Simulation summary

Compound  System  Functional  Remark  Fermi-referenced Ir 4f7/2 XPS binding energy calibrated to a single measured peak [eV]  Ir 4f7/2 binding energy shift relative to the substrate peak [eV]
Ir(111), with a quarter layer of O in fcc hollows (2×2)  surface Ir atom (bonded to 9 Ir, and to Cl of the adsorbate; 1.2 Å below the adsorbate-free surface's top heavy atom; one of 2 alike) beside intact adsorbed ZrCl4, coverage 0.98 per nm²  RPBE ΔSCF on r2SCAN+rVV10 geometries  its lab check passed, but had no case like this  60.47  -0.34